formula	case	method	remark	shortest Si–Si bond length [Å]	longest Si–Si bond length [Å]	r(Si_surf–N_ads) [Å]
bare Si(100), with buckled dimers (p(2×2))	surface Si atom (bonded to 3 Si, and to N of the adsorbate; 0.2 Å below the adsorbate-free surface's top heavy atom) beside intact adsorbed SiH3(NEt2), coverage 0.85 per nm²	r2SCAN+rVV10	at best metastable, as a reacted form is lower	2.39	2.44	1.96